Calculated properties

| compound | space group | theory | remark | result |
|---|---|---|---|---|
| trigonal Ti2SnO6 | P-31m, no. 162 | r2SCAN | - | equilibrium crystal shape (ECS) elongation 1; flatness of the equilibrium crystal shape 1.224; relative area of the most exposed facet family in the Wulff construction 72 %; area-weighted mean surface energy from the Wulff construction 0.99 J/m²; formation energy at a particle size of 5 nm -2.709 eV/atom; equilibrium morphology sphericity 0.92 |
| rhombohedral Cu9Se8 | R3m, no. 160 | r²SCAN+rVV10 | with most of the surface rearranged | equilibrium crystal shape (ECS) elongation 1.03; flatness of the equilibrium crystal shape 1.39; relative area of the most exposed facet family in the Wulff construction 37 %; area-weighted mean surface energy from the Wulff construction 0.43 J/m²; formation energy at a particle size of 5 nm -0.090 eV/atom |
| Y2PSe | I41/amd | r2SCAN | - | equilibrium crystal shape (ECS) elongation 1.09; flatness of the equilibrium crystal shape 1; relative area of the most exposed facet family in the Wulff construction 59 %; area-weighted mean surface energy from the Wulff construction 0.72 J/m²; formation energy at a particle size of 5 nm -1.876 eV/atom; equilibrium morphology sphericity 0.82 |
| monoclinic NiNbO4 | C2/m, no. 12 | r2SCAN | - | equilibrium crystal shape (ECS) elongation 1.02; flatness of the equilibrium crystal shape 1.11; relative area of the most exposed facet family in the Wulff construction 34 %; area-weighted mean surface energy from the Wulff construction 0.793 J/m²; formation energy at a particle size of 5 nm -1.994 eV/atom; equilibrium morphology sphericity 0.87 |
| triclinic CeHf7O16 | P-1, no. 2 | r2SCAN | - | equilibrium crystal shape (ECS) elongation 1.06; flatness of the equilibrium crystal shape 1.08; relative area of the most exposed facet family in the Wulff construction 26 %; area-weighted mean surface energy from the Wulff construction 1.26 J/m²; formation energy at a particle size of 5 nm -3.632 eV/atom; equilibrium morphology sphericity 0.894 |
| orthorhombic Mn2Pt5Ge | Pbam, no. 55 | r2SCAN | - | equilibrium crystal shape (ECS) elongation 1.03; flatness of the equilibrium crystal shape 1.014; relative area of the most exposed facet family in the Wulff construction 36 %; area-weighted mean surface energy from the Wulff construction 1.56 J/m²; formation energy at a particle size of 5 nm -0.391 eV/atom; equilibrium morphology sphericity 0.93 |
| arsenopyrite-type RuSbTe | P21/c, no. 14 | r²SCAN+rVV10 | - | equilibrium crystal shape (ECS) elongation 1.01; flatness of the equilibrium crystal shape 1.244; relative area of the most exposed facet family in the Wulff construction 27 %; area-weighted mean surface energy from the Wulff construction 1.28 J/m²; formation energy at a particle size of 5 nm -0.160 eV/atom; equilibrium morphology sphericity 0.92 |
| tetragonal MgHgSn2As4 | I-4, no. 82 | r²SCAN+rVV10 | - | equilibrium crystal shape (ECS) elongation 1.08; flatness of the equilibrium crystal shape 1; relative area of the most exposed facet family in the Wulff construction 25 %; area-weighted mean surface energy from the Wulff construction 0.70 J/m²; formation energy at a particle size of 5 nm -0.067 eV/atom; equilibrium morphology sphericity 0.97 |
| monoclinic Bi2O2(SO4) | C2/c, no. 15 | r2SCAN | - | equilibrium crystal shape (ECS) elongation 1.223; flatness of the equilibrium crystal shape 1.03; relative area of the most exposed facet family in the Wulff construction 29 %; area-weighted mean surface energy from the Wulff construction 0.44 J/m²; formation energy at a particle size of 5 nm -1.433 eV/atom; equilibrium morphology sphericity 0.93 |
| hexagonal Ti5Si3 | - | r2SCAN | - | equilibrium crystal shape (ECS) elongation 1; flatness of the equilibrium crystal shape 1.15; relative area of the most exposed facet family in the Wulff construction 33 %; area-weighted mean surface energy from the Wulff construction 2.266 J/m²; formation energy at a particle size of 5 nm -0.533 eV/atom; equilibrium morphology sphericity 0.97 |
| hexagonal Hg7Cd4 | P-6m2, no. 187 | r2SCAN | with most of the surface rearranged | equilibrium crystal shape (ECS) elongation 1; flatness of the equilibrium crystal shape 1; area-weighted mean surface energy from the Wulff construction 0.33 J/m²; formation energy at a particle size of 5 nm 0.079 eV/atom; equilibrium morphology sphericity 0.95 |
| orthorhombic LaSbSe | Pnma, no. 62 | r2SCAN | - | equilibrium crystal shape (ECS) elongation 1; flatness of the equilibrium crystal shape 1.09; relative area of the most exposed facet family in the Wulff construction 28 %; area-weighted mean surface energy from the Wulff construction 0.603 J/m²; formation energy at a particle size of 5 nm -1.617 eV/atom; equilibrium morphology sphericity 0.93 |
| tetragonal Fe5GeB2 | I4/mcm, no. 140 | r2SCAN | - | equilibrium crystal shape (ECS) elongation 1; flatness of the equilibrium crystal shape 1.13; relative area of the most exposed facet family in the Wulff construction 34 %; area-weighted mean surface energy from the Wulff construction 2.07 J/m²; formation energy at a particle size of 5 nm 0.007 eV/atom; equilibrium morphology sphericity 0.96 |
| orthorhombic LaO(O2) | Cmcm, no. 63 | r²SCAN+rVV10 | - | equilibrium crystal shape (ECS) elongation 1.13; flatness of the equilibrium crystal shape 1.82; relative area of the most exposed facet family in the Wulff construction 38 %; area-weighted mean surface energy from the Wulff construction 0.79 J/m²; formation energy at a particle size of 5 nm -2.279 eV/atom; equilibrium morphology sphericity 0.846 |
| trigonal Li2ZrF6 | - | r2SCAN | - | equilibrium crystal shape (ECS) elongation 1.43; flatness of the equilibrium crystal shape 1; relative area of the most exposed facet family in the Wulff construction 49 %; area-weighted mean surface energy from the Wulff construction 0.41 J/m²; formation energy at a particle size of 5 nm -3.652 eV/atom; equilibrium morphology sphericity 0.92 |
| AgGaSnSe4 | I-4 | r²SCAN+rVV10 | - | equilibrium crystal shape (ECS) elongation 1.16; flatness of the equilibrium crystal shape 1; relative area of the most exposed facet family in the Wulff construction 67 %; area-weighted mean surface energy from the Wulff construction 0.54 J/m²; formation energy at a particle size of 5 nm -0.357 eV/atom; equilibrium morphology sphericity 0.93 |
| orthorhombic AgAsSe | Pnma, no. 62 | r²SCAN+rVV10 | with most of the surface rearranged | equilibrium crystal shape (ECS) elongation 1.11; flatness of the equilibrium crystal shape 1.03; relative area of the most exposed facet family in the Wulff construction 21 %; area-weighted mean surface energy from the Wulff construction 0.431 J/m²; formation energy at a particle size of 5 nm 0.029 eV/atom; equilibrium morphology sphericity 0.93 |
| orthorhombic ZrCoGe3 | Pbcm, no. 57 | r2SCAN | - | equilibrium crystal shape (ECS) elongation 1.09; flatness of the equilibrium crystal shape 1.05; relative area of the most exposed facet family in the Wulff construction 42 %; area-weighted mean surface energy from the Wulff construction 1.441 J/m²; formation energy at a particle size of 5 nm -0.213 eV/atom; equilibrium morphology sphericity 0.95 |
| BaIn2Al2 | I4/mmm | r²SCAN+rVV10 | - | equilibrium crystal shape (ECS) elongation 1.19; flatness of the equilibrium crystal shape 1; area-weighted mean surface energy from the Wulff construction 0.84 J/m²; formation energy at a particle size of 5 nm -0.220 eV/atom; equilibrium morphology sphericity 0.94; relative area of the {001} form in the equilibrium morphology 0.5 % |
| monoclinic Cu2ZrTe3 | C2/m, no. 12 | r²SCAN+rVV10 | - | equilibrium crystal shape (ECS) elongation 1.37; flatness of the equilibrium crystal shape 1.48; relative area of the most exposed facet family in the Wulff construction 35 %; area-weighted mean surface energy from the Wulff construction 0.464 J/m²; formation energy at a particle size of 5 nm -0.494 eV/atom; equilibrium morphology sphericity 0.85 |
| orthorhombic RuIrO4 | Cmmm, no. 65 | r2SCAN | - | equilibrium crystal shape (ECS) elongation 1; flatness of the equilibrium crystal shape 1.039; relative area of the most exposed facet family in the Wulff construction 50 %; area-weighted mean surface energy from the Wulff construction 1.72 J/m²; formation energy at a particle size of 5 nm -0.932 eV/atom; equilibrium morphology sphericity 0.91 |
| orthorhombic Fe4Ni | Fmmm, no. 69 | r²SCAN+rVV10 | - | equilibrium crystal shape (ECS) elongation 1; flatness of the equilibrium crystal shape 1.003; area-weighted mean surface energy from the Wulff construction 2.80 J/m²; formation energy at a particle size of 5 nm 0.225 eV/atom; equilibrium morphology sphericity 0.97 |
| triclinic CuTiF6 | P-1, no. 2 | r²SCAN+rVV10 | - | equilibrium crystal shape (ECS) elongation 1.113; flatness of the equilibrium crystal shape 1.07; relative area of the most exposed facet family in the Wulff construction 32 %; area-weighted mean surface energy from the Wulff construction 0.36 J/m²; formation energy at a particle size of 5 nm -2.962 eV/atom; equilibrium morphology sphericity 0.85 |
| tetragonal Y4In2N | I4/mmm, no. 139 | r²SCAN+rVV10 | with most of the surface rearranged | equilibrium crystal shape (ECS) elongation 1; flatness of the equilibrium crystal shape 1.602; relative area of the most exposed facet family in the Wulff construction 36 %; area-weighted mean surface energy from the Wulff construction 1.13 J/m²; formation energy at a particle size of 5 nm -0.715 eV/atom; equilibrium morphology sphericity 0.91 |
| calcium-ferrite-type CaGa2O4 | Pnma, no. 62 | r2SCAN | - | equilibrium crystal shape (ECS) elongation 1.08; flatness of the equilibrium crystal shape 1.08; relative area of the most exposed facet family in the Wulff construction 36 %; area-weighted mean surface energy from the Wulff construction 1.34 J/m²; formation energy at a particle size of 5 nm -2.342 eV/atom; equilibrium morphology sphericity 0.945 |
| cubic Ga7AlSb8 | F-43m, no. 216 | r²SCAN+rVV10 | - | equilibrium crystal shape (ECS) elongation 1; flatness of the equilibrium crystal shape 1; relative area of the most exposed facet family in the Wulff construction 68 %; area-weighted mean surface energy from the Wulff construction 0.722 J/m²; formation energy at a particle size of 5 nm -0.047 eV/atom; equilibrium morphology sphericity 0.95 |
| orthorhombic NbCo2B4 | Immm, no. 71 | r2SCAN | - | equilibrium crystal shape (ECS) elongation 1.06; flatness of the equilibrium crystal shape 1.01; relative area of the most exposed facet family in the Wulff construction 58 %; area-weighted mean surface energy from the Wulff construction 2.687 J/m²; formation energy at a particle size of 5 nm -0.298 eV/atom; equilibrium morphology sphericity 0.92 |
| 2H-CuGaO2 | P63/mmc | r2SCAN | - | equilibrium crystal shape (ECS) elongation 2.15; flatness of the equilibrium crystal shape 1; relative area of the most exposed facet family in the Wulff construction 70 %; area-weighted mean surface energy from the Wulff construction 1.134 J/m²; formation energy at a particle size of 5 nm -1.402 eV/atom; equilibrium morphology sphericity 0.86 |
| Zr3Nb2Ge3 | P63/mcm | r²SCAN+rVV10 | - | equilibrium crystal shape (ECS) elongation 1; flatness of the equilibrium crystal shape 1.03; relative area of the most exposed facet family in the Wulff construction 39 %; area-weighted mean surface energy from the Wulff construction 2.26 J/m²; formation energy at a particle size of 5 nm -0.501 eV/atom; equilibrium morphology sphericity 0.96 |
| tetragonal HfGeO4 | I41/a, no. 88 | r²SCAN+rVV10 | - | equilibrium crystal shape (ECS) elongation 1; flatness of the equilibrium crystal shape 1.25; relative area of the most exposed facet family in the Wulff construction 21 %; area-weighted mean surface energy from the Wulff construction 1.79 J/m²; formation energy at a particle size of 5 nm -2.759 eV/atom; equilibrium morphology sphericity 0.947 |
| M-YTaO4 | C2/c, no. 15 | r2SCAN | - | equilibrium crystal shape (ECS) elongation 1.161; flatness of the equilibrium crystal shape 1.39; relative area of the most exposed facet family in the Wulff construction 32 %; area-weighted mean surface energy from the Wulff construction 1.11 J/m²; formation energy at a particle size of 5 nm -3.447 eV/atom; equilibrium morphology sphericity 0.90 |
| Mg2Cu3Si | P63/mmc | r2SCAN | - | equilibrium crystal shape (ECS) elongation 1; flatness of the equilibrium crystal shape 1.02; relative area of the most exposed facet family in the Wulff construction 42 %; area-weighted mean surface energy from the Wulff construction 1.35 J/m²; formation energy at a particle size of 5 nm -0.094 eV/atom; equilibrium morphology sphericity 0.96 |